DFT results

A neutral indium vacancy defect (next to 3 As and 1 Sb) in InAlAsSb (No. 8) (32-atom supercell, elemental reference states) was studied in r²SCAN (remark: doubtful), where its formation energy equals 3.39 eV. Within r²SCAN, a (110)-oriented TmAuSn surface (No. 216) (d_slab = 4.7 Å) is found to have a mean density of states in a window of roughly ±0.2 eV centred on E_F of 1.410 states/eV per atom, a spin polarization ratio near the Fermi energy of -63.52 % and a largest single-site spin moment (m_max) of 1.514 Bohr magnetons. Within HSE12, Ni substituting for In (3-fold site) in In3Se4 (R-3m) (1 in 12) (remark: doubtful) is found to have a total magnetic moment per cell of 1.29 Bohr magnetons. Within PET-OMat-S (machine-learned potential), a platinum-for-palladium substitution in PdTl2 (No. 140) (1 out of 8) is found to have a substitution energy of 0.21 eV. a (010)-oriented Ba6O5F surface (No. 12) (d_slab = 17.4 Å) was studied in HSE (remark: doubtful: it includes the strain energy of another functional's geometry), where its γ_surf equals 0.81 J/m2. Ag4HgGe2S7 (No. 9) was studied in WC (remark: doubtful: it includes the strain energy of another functional's geometry), where its ΔH_f equals -0.23 eV per atom. AgCuBiO4 (No. 74) was studied in HSE, where its mean density of states in a window of roughly ±0.4 eV centred on E_F equals 0.155 states/eV per atom, its spin polarization ratio near the Fermi energy equals 14.26 % and its largest single-site spin moment (m_max) equals 0.731 Bohr magnetons. Neutral interstitial fluorine in Hg3S2F2 (No. 199) (supercell size: 28 atoms) was studied in HSE, where its theoretical maximum bandgap in the neighbourhood of the Fermi energy equals 2.060 eV, its theoretical HOMO-LUMO energy gap ΔE_HL equals 2.060 eV, its total magnetic moment per cell equals 1 Bohr magnetons and its largest single-site spin moment (m_max) equals 0.381 Bohr magnetons. Within GGA-PBEsol, Zn5Cd3S2Se4Te2 (No. 8) is found to have an average volume per atom of 25.0 Å^3/atom. a (10-10)-oriented H-phase Ti2AlN surface (d_slab = 10.3 Å) was studied in GGA-PBEsol, where its WF equals 3.84 eV. Within r²SCAN, a gallium-for-aluminum substitution (site 1 of 2) in Al4Hf2ZrC6 (No. 166) (1 out of 16) is found to have a substitution energy of 1.13 eV. Within N12, Y3Ag3Al7Ge (P-1) (middle pair) (remark: doubtful: it includes the strain energy of another functional's geometry) is found to have an energy change ΔE on forming the pair from isolated defects of -0.012 eV.